DFT results

r2SCAN+rVV10 run on polar Pca2₁ Hf0.5Zr0.5O2 containing Ga on 6.25% of cation sites together with compensating O-site vacancies on 1.56% of O sites, coherent with the (001) plane of the polar phase at +2% biaxial strain, in its own most stable orientation, one SQS supercell (Hf15Zr15Ga2O63) finished: Ga effective coordination number = 4.9, mean bond length at Ga sites = 1.966 angstrom, Hf effective coordination number = 6.5, mean bond length at Hf sites = 2.132 angstrom, Zr effective coordination number = 6.4, mean bond length at Zr sites = 2.142 angstrom
r2SCAN+rVV10 run on wurtzite GaN with B on 4.17% of the cation sites, stress-free, one quasi-random Ga46B2N48 cell finished: Ga effective coordination number = 4.0, mean bond length at Ga sites = 1.941 angstrom, B effective coordination number = 4.0, mean bond length at B sites = 1.656 angstrom, N effective coordination number = 3.8, mean bond length at N sites = 1.916 angstrom
r2SCAN+rVV10 run on layered hexagonal phase of GaN with a scandium cation fraction of 8.33%, constrained to stay flat, epitaxially strained to the (0001) plane of the wurtzite phase at +3% biaxial strain, single Ga44Sc4N48 SQS finished: Ga effective coordination number = 3.4, mean bond length at Ga sites = 1.917 angstrom, Sc effective coordination number = 4.4, mean bond length at Sc sites = 2.087 angstrom, N effective coordination number = 3.4, mean bond length at N sites = 1.927 angstrom
r2SCAN+rVV10 run on Ca-doped zincblende GaN (6.25% cation substitution) with charge-compensating vacancies on 2.08% of the N sites, no applied stress, one SQS realization with cell contents Ga45Ca3N47 finished: Ga effective coordination number = 3.9, mean bond length at Ga sites = 1.945 angstrom, Ca effective coordination number = 3.3, mean bond length at Ca sites = 2.209 angstrom, N effective coordination number = 3.9, mean bond length at N sites = 1.950 angstrom
r2SCAN+rVV10 run on layered hexagonal phase of GaN with a scandium cation fraction of 33.3%, constrained to stay flat, epitaxially strained to the (0001) plane of the wurtzite phase at -1% biaxial strain, single Ga32Sc16N48 SQS finished: Ga effective coordination number = 3.1, mean bond length at Ga sites = 1.848 angstrom, Sc effective coordination number = 3.9, mean bond length at Sc sites = 2.027 angstrom, N effective coordination number = 3.1, mean bond length at N sites = 1.892 angstrom
r2SCAN+rVV10 run on wurtzite GaN co-doped with Mg (16.7% of cation sites) and Ge (16.7% of cation sites), no applied stress, one SQS realization with cell contents Ga32Mg8Ge8N48 finished: Ga effective coordination number = 3.9, mean bond length at Ga sites = 1.943 angstrom, Mg effective coordination number = 3.9, mean bond length at Mg sites = 2.038 angstrom, Ge effective coordination number = 3.9, mean bond length at Ge sites = 1.876 angstrom
r2SCAN+rVV10 run on layered hexagonal phase of GaN with an erbium cation fraction of 41.7%, constrained to stay flat, no applied stress, one SQS realization with cell contents Ga28Er20N48 finished: Ga effective coordination number = 3.7, mean bond length at Ga sites = 1.999 angstrom, Er effective coordination number = 4.7, mean bond length at Er sites = 2.258 angstrom, N effective coordination number = 3.7, mean bond length at N sites = 2.076 angstrom
r2SCAN+rVV10 run on cubic zinc-blende GaN with 12.5% of the cations substituted by Zn and 12.5% by Si, no applied stress, one SQS realization with cell contents Ga36Zn6Si6N48 finished: Ga effective coordination number = 3.9, mean bond length at Ga sites = 1.938 angstrom, Si effective coordination number = 3.9, mean bond length at Si sites = 1.770 angstrom, Zn effective coordination number = 3.9, mean bond length at Zn sites = 2.011 angstrom
r2SCAN+rVV10 run on wurtzite GaN with Ca on 8.33% of the cation sites and Sn on 8.33% of the cation sites, stress-free, one quasi-random Ga40Ca4Sn4N48 cell finished: Ga effective coordination number = 3.9, mean bond length at Ga sites = 1.952 angstrom, Ca effective coordination number = 4.0, mean bond length at Ca sites = 2.257 angstrom, Sn effective coordination number = 4.0, mean bond length at Sn sites = 2.066 angstrom
r2SCAN+rVV10 run on cubic zinc-blende GaN with 8.33% of the cations substituted by Mg and 8.33% by Ti, no applied stress, one SQS realization with cell contents Ga40Mg4Ti4N48 finished: Ga effective coordination number = 4.0, mean bond length at Ga sites = 1.947 angstrom, Ti effective coordination number = 4.0, mean bond length at Ti sites = 1.922 angstrom, Mg effective coordination number = 4.0, mean bond length at Mg sites = 2.042 angstrom
r2SCAN+rVV10 run on layered hexagonal phase of GaN with a lanthanum cation fraction of 16.7%, constrained to stay flat, epitaxially strained to the (0001) plane of the wurtzite phase at 0% biaxial strain, single Ga40La8N48 SQS finished: Ga effective coordination number = 3.3, mean bond length at Ga sites = 1.895 angstrom, La effective coordination number = 4.0, mean bond length at La sites = 2.351 angstrom, N effective coordination number = 2.8, mean bond length at N sites = 1.898 angstrom
r2SCAN+rVV10 run on layered hexagonal phase of GaN with a lutetium cation fraction of 8.33%, constrained to stay flat, epitaxially strained to the (0001) plane of the wurtzite phase at +2% biaxial strain, single Ga44Lu4N48 SQS finished: Ga effective coordination number = 3.2, mean bond length at Ga sites = 1.893 angstrom, Lu effective coordination number = 4.4, mean bond length at Lu sites = 2.155 angstrom, N effective coordination number = 3.1, mean bond length at N sites = 1.902 angstrom
r2SCAN+rVV10 run on wurtzite GaN with Ca on 4.17% of the cation sites and Ta on 2.08% of the cation sites, stress-free, one quasi-random Ga45Ca2TaN48 cell finished: Ga effective coordination number = 4.0, mean bond length at Ga sites = 1.947 angstrom, Ca effective coordination number = 4.0, mean bond length at Ca sites = 2.236 angstrom, Ta effective coordination number = 4.0, mean bond length at Ta sites = 1.948 angstrom
r2SCAN+rVV10 run on zinc blende GaN with Zn on 8.33% of the cation sites and Ta on 4.17% of the cation sites, stress-free, one quasi-random Ga42Zn4Ta2N48 cell finished: Ga effective coordination number = 3.9, mean bond length at Ga sites = 1.944 angstrom, Ta effective coordination number = 4.0, mean bond length at Ta sites = 1.944 angstrom, Zn effective coordination number = 3.9, mean bond length at Zn sites = 2.016 angstrom
r2SCAN+rVV10 run on ZB GaN containing 25% ytterbium (cation basis), no applied stress, one SQS realization with cell contents Ga36Yb12N48 finished: Ga effective coordination number = 4.0, mean bond length at Ga sites = 1.965 angstrom, Yb effective coordination number = 4.0, mean bond length at Yb sites = 2.173 angstrom, N effective coordination number = 3.8, mean bond length at N sites = 1.996 angstrom
r2SCAN+rVV10 run on TiO2 in the rutile structure with Ti partially replaced by Ga and Ta (1 and 1, respectively, in 8 formula units), lowest-energy configuration found, relaxed to zero stress, space group Cm (remark: not checked against measurements) finished: effective coordination number (ECoN) of Ga = 6, max. Ga displacement from ideal site = 0.01 angstrom, average distance from Ta to its bonded neighbors = 1.976 angstrom, minimum first-shell bond length R_min of Ta = 1.952 angstrom, effective coordination number (ECoN) of Ta = 6, max. Ta displacement from ideal site = 0.03 angstrom
r2SCAN+rVV10 run on wurtzite GaN co-doped with Zn (8.33% of cation sites) and Zr (8.33% of cation sites), no applied stress, one SQS realization with cell contents Ga40Zn4Zr4N48 finished: Ga effective coordination number = 4.0, mean bond length at Ga sites = 1.948 angstrom, Zn effective coordination number = 4.0, mean bond length at Zn sites = 2.034 angstrom, Zr effective coordination number = 4.0, mean bond length at Zr sites = 2.058 angstrom
r2SCAN+rVV10 run on layered hexagonal (held flat) GaN with Zn on 16.7% of the cation sites and Nb on 8.33% of the cation sites, stress-free, one quasi-random Ga36Zn8Nb4N48 cell finished: Ga effective coordination number = 3.7, mean bond length at Ga sites = 1.953 angstrom, Zn effective coordination number = 3.6, mean bond length at Zn sites = 2.017 angstrom, Nb effective coordination number = 3.9, mean bond length at Nb sites = 1.977 angstrom
r2SCAN+rVV10 run on wurtzite GaN co-doped with Zn (16.7% of cation sites) and Ti (16.7% of cation sites), (0001) film, biaxial strain ε = +2%, one quasi-random cation arrangement in a Ga32Zn8Ti8N48 cell finished: Ga effective coordination number = 3.9, mean bond length at Ga sites = 1.961 angstrom, Zn effective coordination number = 3.9, mean bond length at Zn sites = 2.044 angstrom, Ti effective coordination number = 3.9, mean bond length at Ti sites = 1.938 angstrom
r2SCAN+rVV10 run on GaN (wurtzite), Sc content 4.17% of cation sites, no applied stress, one SQS realization with cell contents Ga46Sc2N48 finished: Ga effective coordination number = 4.0, mean bond length at Ga sites = 1.946 angstrom, Sc effective coordination number = 4.0, mean bond length at Sc sites = 2.060 angstrom, N effective coordination number = 4.0, mean bond length at N sites = 1.949 angstrom
r2SCAN+rVV10 run on rock salt Ga0.75Sc0.25N with Gd on 16.7% of the cation sites, stress-free, one quasi-random Ga28Sc12Gd8N48 cell finished: Ga effective coordination number = 4.4, mean bond length at Ga sites = 2.055 angstrom, Sc effective coordination number = 5.6, mean bond length at Sc sites = 2.220 angstrom, Gd effective coordination number = 5.7, mean bond length at Gd sites = 2.378 angstrom
r2SCAN+rVV10 run on layered hexagonal phase of GaN with an yttrium cation fraction of 16.7%, constrained to stay flat, epitaxially strained to the (0001) plane of the wurtzite phase at -2% biaxial strain, single Ga40Y8N48 SQS finished: Ga effective coordination number = 3.2, mean bond length at Ga sites = 1.854 angstrom, Y effective coordination number = 4.2, mean bond length at Y sites = 2.206 angstrom, N effective coordination number = 2.9, mean bond length at N sites = 1.872 angstrom
r2SCAN+rVV10 run on Hf0.5Zr0.5O2:Ga (12.5 cat%) in the monoclinic P21/c phase with compensating V_O on 3.12% of sites, coherent with the (111) plane of the polar phase at +2% biaxial strain, in its own most stable orientation, one SQS supercell (Hf14Zr14Ga4O62) finished: Ga effective coordination number = 5.1, mean bond length at Ga sites = 1.960 angstrom, Hf effective coordination number = 6.6, mean bond length at Hf sites = 2.119 angstrom, Zr effective coordination number = 6.5, mean bond length at Zr sites = 2.137 angstrom
r2SCAN+rVV10 run on wurtzite GaN co-doped with Zn (8.33% of cation sites) and Zr (8.33% of cation sites), (0001) film, biaxial strain ε = 0%, one quasi-random cation arrangement in a Ga40Zn4Zr4N48 cell finished: Ga effective coordination number = 4.0, mean bond length at Ga sites = 1.948 angstrom, Zn effective coordination number = 4.0, mean bond length at Zn sites = 2.034 angstrom, Zr effective coordination number = 4.0, mean bond length at Zr sites = 2.058 angstrom
r2SCAN+rVV10 run on layered hexagonal (held flat) GaN with Sc on 25% of the cation sites, with the dopants confined to every second basal plane, stress-free, Ga36Sc12N48 cell finished: Ga effective coordination number = 4.1, mean bond length at Ga sites = 2.008 angstrom, Sc effective coordination number = 4.5, mean bond length at Sc sites = 2.091 angstrom, N effective coordination number = 4.2, mean bond length at N sites = 2.027 angstrom
r2SCAN+rVV10 run on cubic zinc-blende GaN with 4.17% of the cations substituted by Mg and 2.08% by Nb, no applied stress, one SQS realization with cell contents Ga45Mg2NbN48 finished: Ga effective coordination number = 4.0, mean bond length at Ga sites = 1.945 angstrom, Nb effective coordination number = 4.0, mean bond length at Nb sites = 1.948 angstrom, Mg effective coordination number = 4.0, mean bond length at Mg sites = 2.033 angstrom
r2SCAN+rVV10 run on zinc blende GaN with Mg on 25% of the cation sites and Hf on 25% of the cation sites, stress-free, one quasi-random Ga24Mg12Hf12N48 cell finished: Ga effective coordination number = 3.9, mean bond length at Ga sites = 1.963 angstrom, Hf effective coordination number = 4.0, mean bond length at Hf sites = 2.042 angstrom, Mg effective coordination number = 3.9, mean bond length at Mg sites = 2.074 angstrom
r2SCAN+rVV10 run on wurtzite GaN co-doped with Zn (8.33% of cation sites) and Si (8.33% of cation sites), (0001) film, biaxial strain ε = +2%, one quasi-random cation arrangement in a Ga40Zn4Si4N48 cell finished: Ga effective coordination number = 3.9, mean bond length at Ga sites = 1.957 angstrom, Zn effective coordination number = 4.0, mean bond length at Zn sites = 2.033 angstrom, Si effective coordination number = 3.9, mean bond length at Si sites = 1.797 angstrom
r2SCAN+rVV10 run on orthorhombic antipolar Hf0.5Zr0.5O2 (space group No. 61, Pbca) containing gallium on 18.8% of its cation sites and charge-balancing oxygen vacancies on 4.69% of its O sites, no applied stress, one SQS realization with cell contents Hf13Zr13Ga6O61 finished: Ga effective coordination number = 5.0, mean bond length at Ga sites = 1.965 angstrom, Hf effective coordination number = 6.6, mean bond length at Hf sites = 2.125 angstrom, Zr effective coordination number = 6.6, mean bond length at Zr sites = 2.133 angstrom
r2SCAN+rVV10 run on In-doped rocksalt GaN with 8.33% of the cation sites substituted, no applied stress, one SQS realization with cell contents Ga44In4N48 finished: Ga effective coordination number = 5.9, mean bond length at Ga sites = 2.114 angstrom, In effective coordination number = 6.0, mean bond length at In sites = 2.225 angstrom, N effective coordination number = 5.9, mean bond length at N sites = 2.121 angstrom
r2SCAN+rVV10 run on layered hexagonal phase of Ga0.75Sc0.25N with a gadolinium cation fraction of 12.5%, constrained to stay flat, no applied stress, one SQS realization with cell contents Ga30Sc12Gd6N48 finished: Ga effective coordination number = 3.7, mean bond length at Ga sites = 1.992 angstrom, Gd effective coordination number = 4.7, mean bond length at Gd sites = 2.277 angstrom, Sc effective coordination number = 4.6, mean bond length at Sc sites = 2.135 angstrom
r2SCAN+rVV10 run on wurtzite GaN co-doped with Li (8.33% of cation sites) and P (8.33% of cation sites), no applied stress, one SQS realization with cell contents Ga40Li4P4N48 finished: Ga effective coordination number = 3.7, mean bond length at Ga sites = 1.926 angstrom, Li effective coordination number = 3.9, mean bond length at Li sites = 2.007 angstrom, P effective coordination number = 3.8, mean bond length at P sites = 1.688 angstrom